Simulation summary

rutile GeO2 [P42/mnm, #136], gallium-nitrogen pair (Ga_Ge–N_O), charge +4, C1 symmetry by PBEsol at r²SCAN's lattice → mean distance from N to 2 O neighbours (for the defect's N) 1.272 Å
m-HfO2, calcium-nitrogen pair (Ca_Hf–N_O), charge +3, at a 3-fold site of O, C1 symmetry by RPBE at r²SCAN's lattice (remark: the structure may be metastable in r2SCAN) → mean distance from N to 2 O neighbours (for the defect's N, 96-site cell, one k-point) 1.413 Å
rock salt MgO, lithium-nitrogen pair (Li_Mg–N_O), charge +3, Cs symmetry by HSE06 at r²SCAN's lattice → mean distance from N to 2 O neighbours (for the defect's N) 1.358 Å, mean distance from Li to 3 O neighbours (for the defect's Li) 1.844 Å
wurtzite ZnO [P63mc], N on O's site next to Na on Zn's site, charge +4, C1 symmetry by r2SCAN (remark: further local modes may be missing) → mean distance from N to 2 O neighbours (for the defect's N) 1.257 Å, net spin moment 0 μB